Pd8InSn2 (Immm), neutral missing Pd atom (V_Pd) (next to 1 In, 7 Pd and 3 Sn), supercell size: 33 atoms, reference: pure elements / DFT (r2SCAN) / defect formation energy 1.19 eV
ordered In0.5Al0.5P0.75As0.25 (Cmm2), neutral missing As atom (V_As), supercell size: 32 atoms, reference: pure elements / DFT (r2SCAN) / defect formation energy 3.58 eV
CdHgMgO3 (Cc) / MACE-MPA-0 (machine-learned potential) / energy of formation -1.41 eV/atom
NbWS4 (R3m), substitutional Se on the S site (Se_S) (site 3 of 8), substitution level 1/24 / rev-vdW-DF2 (remark: doubtful: it includes the strain energy of another functional's geometry) / substitution energy 0.67 eV
BeCdSn2P4 (I-4) / vdW-DF3-opt1 / energy of formation -0.15 eV/atom
ZnHg3SSeTe2 (Fmm2) / PET-OMat-S (machine-learned potential) / energy of formation -0.25 eV/atom
ordered In0.5Ga0.5Te, substitutional Ni on the In site (Ni_In) in a sheet, substitution level 1/9 / DFT (r2SCAN) (remark: doubtful) / work function 5.04 eV
LaPd2Sn2 (C2/m), (010) face, 6.8-Å-thick slab / hybrid DFT (HSE06) / work function 4.00 eV
Fe6Ga2B (P-62m) / MS-B86bl / net moment 1.52 μB/atom
wolframite-type ScNbO4 (P2/c) / PBEsol+DMFT / largest lasting moment of a d shell in the paramagnet 0.057 μB / largest instantaneous moment of a d shell 1.352 μB
CoNiAuAgSn4 (Cm) / MACE-MPA-0 (machine-learned potential) / transverse speed of sound in a polycrystal 1.922 km/s / elastic Debye temperature 235.2 K
Ta3Ir3RuAl (I4/mmm) / PET-OMat-S (machine-learned potential) / bulk modulus 246 GPa